{"formula": "Se-site H in free-standing 2H-WSe2 single layer", "xc": "HSE06", "remark": "a lower bound, as the guest's own compounds aren't counted; not checked against measurements", "ΔE_f, neutral charge state, W-rich, H supplied by H2 gas [eV]": 1.66, "ΔE_f, neutral charge state, Se-rich, H supplied by H2 gas [eV]": 2.64}
{"formula": "P on Se's site in free-standing monolayer MoSSe (Janus 2H)", "xc": "rev-vdW-DF2", "remark": "not checked against measurements", "formation energy when neutral (from black P and solid Se) [eV]": 1.44}
{"formula": "H_Se point defect in suspended monolayer GaSe", "xc": "HSE06", "remark": "a lower bound, as the guest's own compounds aren't counted; not checked against measurements", "ΔE_f, neutral charge state, Ga-rich, H supplied by H2 gas [eV]": 1.87, "ΔE_f, neutral charge state, Se-rich, H supplied by H2 gas [eV]": 3.29}
{"formula": "W-site Hf in free-standing 2H-WS2 single layer", "xc": "r2SCAN+rVV10", "remark": "not checked against measurements", "neutral defect formation energy referenced to hcp Hf and bcc W [eV]": -0.60}
{"formula": "free-standing 1T-SnSe2 monolayer with Zn at the Sn site", "xc": "rev-vdW-DF2", "remark": "not checked against measurements", "formation energy when neutral (from hcp Zn and α-Sn) [eV]": 0.86}
{"formula": "interstitial molybdenum within the layer of free-standing single-layer 2H-MoSe2", "xc": "r2SCAN+rVV10", "remark": "the same atoms are lower as another defect; not checked against measurements", "neutral defect formation energy referenced to bcc Mo [eV]": 4.58, "neutral-state formation energy at the Mo-rich chemical potential limit [eV]": 4.58, "neutral-state formation energy at the Se-rich chemical potential limit [eV]": 6.63}
{"formula": "MoS2 (2H, freestanding monolayer, 4% biaxial tension) with N in place of one S atom", "xc": "rev-vdW-DF2", "remark": "not checked against measurements", "E_f (q = 0) relative to N2 gas and α-S [eV]": 2.04}
{"formula": "substitutional Rh on the Pd site in a freestanding pentagonal PdS2 monolayer", "xc": "rev-vdW-DF2", "remark": "not checked against measurements", "formation energy when neutral (from fcc Rh and fcc Pd) [eV]": 0.61}
{"formula": "fluorine ad-atom on a single freestanding sheet of 2H-phase MoTe2", "xc": "r2SCAN+rVV10", "remark": "not checked against measurements", "uncharged-defect formation energy (μ from F2 gas) [eV]": -1.38}
{"formula": "freestanding monolayer h-BN with Au substituted at the N site", "xc": "r2SCAN+rVV10", "remark": "not checked against measurements", "formation energy when neutral (from fcc Au and N2 gas) [eV]": 8.14}
{"formula": "Ga replacing one Ge atom in isolated 1L puckered GeS", "xc": "HSE06", "remark": "a lower bound, as the guest's own compounds aren't counted; not checked against measurements", "defect formation energy in the neutral charge state, Ge-rich limit, elemental solid Ga reference [eV]": 0.10, "defect formation energy in the neutral charge state, S-rich limit, elemental solid Ga reference [eV]": -0.34}
{"formula": "vacancy of Pt beside a vacancy of Se in free-standing monolayer 1T-PtSe2", "xc": "r2SCAN+rVV10", "remark": "depends on the cell's size; not checked against measurements", "formation energy when neutral (from fcc Pt and solid Se) [eV]": 4.56, "neutral-state formation energy at the Pt-rich chemical potential limit [eV]": 4.03, "neutral-state formation energy at the Se-rich chemical potential limit [eV]": 3.50}
{"formula": "substitutional P on the Se site in a freestanding pentagonal PdSe2 monolayer", "xc": "HSE06", "remark": "a hybrid suits the metal reservoir poorly; a lower bound, as the guest's own compounds aren't counted; not checked against measurements", "formation energy in the neutral charge state in the Se-rich limit, with P referenced to black P [eV]": 0.69, "formation energy in the neutral charge state in the Pd-rich limit, with P referenced to black P [eV]": 0.04}
{"formula": "P on Se's site in free-standing monolayer 1T-HfSe2", "xc": "r2SCAN+rVV10", "remark": "depends on the cell's size; a lower bound, as the guest's own compounds aren't counted; not checked against measurements", "formation energy in the neutral charge state in the Hf-rich limit, with P referenced to black P [eV]": -0.02, "formation energy in the neutral charge state in the Se-rich limit, with P referenced to black P [eV]": 2.18}
{"formula": "Cr on Zr's site in free-standing monolayer 1T-ZrSe2", "xc": "HSE06", "remark": "depends on the cell's size; a hybrid suits the metal reservoir poorly; not checked against measurements", "formation energy when neutral (from bcc Cr and hcp Zr) [eV]": 3.19}
{"formula": "free-standing 1T-PtS2 monolayer with O at the S site", "xc": "rev-vdW-DF2", "remark": "not checked against measurements", "E_f (q = 0) relative to O2 gas and α-S [eV]": -0.01}
{"formula": "Mg_In point defect in suspended monolayer InSe", "xc": "r2SCAN+rVV10", "remark": "not checked against measurements", "formation energy when neutral (from hcp Mg and solid In) [eV]": 0.00}
{"formula": "vacancy on an outer site of N in free-standing monolayer WSi2N4", "xc": "r2SCAN+rVV10", "remark": "not checked against measurements", "uncharged-defect formation energy (μ from N2 gas) [eV]": 5.72}
{"formula": "an adatom of Na on free-standing monolayer phosphorene", "xc": "r2SCAN+rVV10", "remark": "depends on the cell's size; not checked against measurements", "neutral defect formation energy referenced to bcc Na [eV]": -0.48}
{"formula": "C on S's site in free-standing monolayer GaS", "xc": "HSE06", "remark": "a lower bound, as the guest's own compounds aren't counted; not checked against measurements", "formation energy in the neutral charge state in the Ga-rich limit, with C referenced to graphite [eV]": 2.93, "formation energy in the neutral charge state in the S-rich limit, with C referenced to graphite [eV]": 4.48}
{"formula": "Cl replacing one Se atom in isolated 1L puckered SnSe", "xc": "r2SCAN+rVV10", "remark": "depends on the cell's size; not checked against measurements", "neutral defect formation energy referenced to Cl2 gas and solid Se [eV]": 0.14}
{"formula": "free-standing 1T-SnS2 monolayer with I at the S site", "xc": "r2SCAN+rVV10", "remark": "not checked against measurements", "formation energy of the neutral defect relative to solid I and α-S [eV]": 0.93}
{"formula": "free-standing 1T-HfS2 monolayer with Re at the Hf site", "xc": "HSE06", "remark": "a hybrid suits the metal reservoir poorly; not checked against measurements", "formation energy when neutral (from hcp Re and hcp Hf) [eV]": 4.63}